Calculated properties

amorphous Ga-Zn oxide (Ga:Zn = 1:5), O atom (bonded to 4 Zn; 2.75 Å from the defect) at an O vacancy (charge +2; the missing O was bonded to 4 Zn; nearest metals Zn at 2.3 Å, Zn at 2.7 Å, Zn at 2.8 Å, Zn at 3.4 Å and Zn at 3.7 Å)
functional: LAK on r2SCAN geometries
remark: such values missed their lab check; a learned potential made the glass
NQCC C_Q for ¹⁷O: 2.25 MHz

amorphous In-Ga-Zn-O (In:Ga:Zn = 1:1:2), O atom (bonded to 1 In, 1 Ga and 1 Zn; 3.26 Å from the defect) at an O vacancy holding one H (charge +1; as H on metal; the missing O was bonded to 2 Ga and 1 Zn; nearest metals Ga at 1.8 Å, Ga at 2.1 Å, Ga at 3.2 Å, Zn at 3.4 Å and Zn at 3.4 Å)
functional: LAK on r2SCAN geometries
remark: such values missed their lab check; a learned potential made the glass; includes a lasting rearrangement of the glass
NQCC C_Q for ¹⁷O: 4.72 MHz

a-InGaZnO4 (cooling rate 3 K/ps), O atom (bonded to 2 Ga and 1 Zn; 2.76 Å from the defect) at an O vacancy holding one H (charge +1; as H on metal; the missing O was bonded to 2 In and 1 Ga; nearest metals Ga at 1.8 Å, In at 2.0 Å, In at 2.4 Å, Zn at 3.2 Å and Zn at 3.3 Å)
functional: LAK on r2SCAN geometries
remark: such values missed their lab check; a learned potential made the glass
NQCC C_Q for ¹⁷O: 4.71 MHz

amorphous In-Ga-Zn oxide (In:Ga:Zn = 1:3:2), O atom (bonded to 2 In and 1 Zn at 1.92 to 2.11 Å), defect-free, quenched sample 5
functional: LAK on r2SCAN geometries
remark: such values missed their lab check; a learned potential made the glass
NQCC C_Q for ¹⁷O: 4.92 MHz

amorphous In-Ga-Zn oxide (In:Ga:Zn = 4:2:3), O atom (bonded to 1 Ga and 3 Zn; 3.46 Å from the defect) at an O vacancy (charge +2; the missing O was bonded to 1 In, 1 Ga and 1 Zn; nearest metals Zn at 2.0 Å, Ga at 2.5 Å, In at 2.5 Å, Zn at 3.2 Å and Ga at 3.6 Å)
functional: HSE06 on r2SCAN geometries
remark: such values missed their lab check; a learned potential made the glass; the sign means little, as η is near 1
NQCC C_Q for ¹⁷O: 3.18 MHz

amorphous In-Ga-Zn-O (In:Ga:Zn = 10:1:1), O atom (bonded to 3 In; to 4 In without the defect; 2.24 Å from the defect) at an O vacancy (charge +2; the missing O was bonded to 3 In; nearest metals In at 1.9 Å, In at 2.2 Å, In at 2.6 Å, In at 3.5 Å and In at 3.7 Å)
functional: LAK on r2SCAN geometries
remark: such values missed their lab check; a learned potential made the glass; the structure isn't a minimum in HSE06; includes a lasting rearrangement of the glass; the sign means little, as η is near 1
NQCC C_Q for ¹⁷O: -4.05 MHz

amorphous In-Ga-Zn-O (In:Ga:Zn = 5:1:3), O atom (bonded to 3 In and 1 Zn; 2.61 Å from the defect) at an O vacancy (charge +2; the missing O was bonded to 2 In, 1 Ga and 1 Zn; nearest metals In at 2.3 Å, In at 2.3 Å, Zn at 2.5 Å, Ga at 2.9 Å and In at 3.3 Å)
functional: DFT (r2SCAN)
remark: such values missed their lab check; a learned potential made the glass; the structure isn't a minimum in HSE06; includes a lasting rearrangement of the glass
NQCC C_Q for ¹⁷O: -3.16 MHz
ηQ: 0.76

amorphous In-Ga-Zn-O (In:Ga:Zn = 1:2:1), O atom (bonded to 4 In at 2.07 to 2.35 Å), non-defective cell, melt-quench realization 1
functional: DFT (r2SCAN)
remark: such values missed their lab check; a learned potential made the glass
NQCC C_Q for ¹⁷O: 3.00 MHz
ηQ: 0.51